DFT results

With transition-state theory on rev-vdW-DF2//r2SCAN+rVV10 (no better than guessing on published processes), we obtain for the initial uptake of tetrakis(dimethylamido)hafnium after the inhibitor (dimethylamino)trimethylsilane (100 Pa; a layer with a one-molecule gap in each cell wherever it stays) on clean Pt(111) vs. amorphous HfO2 with 6.7 OH/nm² (precursor pressure at the surface 10 Pa) (remark: this method missed its lab check on sticking probabilities; first steps on ideal surfaces, not a film's selectivity; one patch of a glass that a learned potential made; this approach missed its lab check on selectivity; uptake on HfO2 is rough; uptake on Pt(111) may be too high) a log10 of the relative uptake rate on Pt(111) versus HfO2 at 150 °C of 3.1 and a log10 of the relative uptake rate on Pt(111) versus HfO2 at 250 °C of 4.3.